According to DFT-PBEsol, ordered Hf₀.₂₅Ti₀.₇₅O₂ (space group C2/m) has a hole mass (harmonic mean over directions) of 2.600 m_e.
At the DFT-PBEsol level, GaIn₆P₇ (space group R3) shows a mean electron mass of 0.05 m_e.
According to r²SCAN+rVV10, TiVO4 (space group Pmc21) has a net moment of 0.17 μB/atom.
According to HSE06+D3, C₈H₂₆In₂N₄ (space group P1̄) has a volume of 9.0 Å³/atom.
At the CHGNet 0.3.0+D3(BJ) (machine-learned potential) level, Bi₂OS₂ (space group P4/nmm) (at 4 GPa) shows a volume of 19.6 Å³/atom.
At the PET-OMat-S (machine-learned potential) level, SrCo6As2 (space group P4/mmm) shows an energy of formation of -0.22 eV/atom.
According to DFT-PBEsol, TiNbGe2Si2 (space group C2) (-1.6% uniaxial strain along [010]) has a volume of 14.7 Å³/atom.
At the PET-OMAD-S (machine-learned potential) level, AgScSrTe₃ (space group Cmcm) shows a volume of 27.9 Å³/atom.